Computed values

Task: estimate the DFT-PBEsol result for Sn3PbSe2Te2 (space group Fmm2).
Answer: Γ-point frequency of the computational cell's topmost phonon branch 115.3 cm-1 and energy relative to the composition-weighted average of Pb2SeTe and Sn2SeTe in their Pmm2 forms 6.373 meV/atom

Task: estimate the DFT (r2SCAN) result for KInSiGeO6 (space group C2).
Answer: Γ-point frequency of the computational cell's topmost phonon branch 987.1 cm-1 and energy relative to the composition-weighted average of KInGe2O6 and KInSi2O6 in their C2/c forms 3.998 meV/atom

Q: What does DFT-PBEsol give for CsBeBr2Cl (space group Cmc21)?
A: The Γ-point frequency of the computational cell's topmost phonon branch is 559.7 cm-1 and the energy relative to the composition-weighted average of CsBeCl3 and CsBeBr3 in their Cmc21 forms is 1.497 meV/atom.

Q: What does DFT (r2SCAN) give for BeMg3Te4 (space group P-43m)?
A: The Γ-point frequency of the computational cell's topmost phonon branch is 391.3 cm-1.

Q: What does DFT (r2SCAN) give for CsInO2 (space group R-3m)?
A: The Γ-point frequency of the computational cell's topmost phonon branch is 462.8 cm-1.

Q: What does vdW-DF3-opt1 give for ordered Cd0.25Hg0.25Zn0.5Te0.5Se0.5 (space group P2)?
A: The Γ-point frequency of the computational cell's topmost phonon branch is 192.7 cm-1.

Q: What does GFN1-xTB (tight binding) give for BP (boron phosphide) (space group Fmm2)?
A: The Γ-point frequency of the computational cell's topmost phonon branch is 916.8 cm-1.

Q: What does MACE-MPA-0+D3(BJ) (machine-learned potential) give for Ba2HfZrN4 (space group I-4)?
A: The Γ-point frequency of the computational cell's topmost phonon branch is 738.4 cm-1.

Q: What does EAM (force field) give for Pt4Al (space group I4/m)?
A: The Γ-point frequency of the computational cell's topmost phonon branch is 280.1 cm-1.

Q: What does DFT (r2SCAN) give for SrCuF4 (space group I4/mcm)?
A: The Γ-point frequency of the computational cell's topmost phonon branch is 498.1 cm-1 and the largest single-site spin moment (m_max) is 0.774 Bohr magnetons.

Q: What does SOGGA give for HgAlSI (space group P3m1)?
A: The Γ-point frequency of the computational cell's topmost phonon branch is 447.2 cm-1.

Task: estimate the SevenNet-l3i5 (machine-learned potential) result for ScPdAg (space group Fmm2).
Answer: Γ-point frequency of the computational cell's topmost phonon branch 218.1 cm-1

Task: estimate the r²SCAN+D3(BJ)-ATM result for MgAl2S4 (magnesium thioaluminate) (space group P-42m).
Answer: Γ-point frequency of the computational cell's topmost phonon branch 495.2 cm-1

Q: What does DFT (r2SCAN) give for ordered GeAl0.5Ga1.5O4 (space group P1)?
A: The Γ-point frequency of the computational cell's topmost phonon branch is 961.6 cm-1 and the energy relative to the composition-weighted average of GeGa2O4 and GeAl2O4 in their Ama2 forms is 1.648 meV/atom.

Task: estimate the SevenNet-l3i5 (machine-learned potential) result for MoSi2-type Ti2Zn.
Answer: Γ-point frequency of the computational cell's topmost phonon branch 243.4 cm-1

Q: What does DFT (r2SCAN) give for CsNaTe (space group P4/nmm)?
A: The Γ-point frequency of the computational cell's topmost phonon branch is 179.2 cm-1.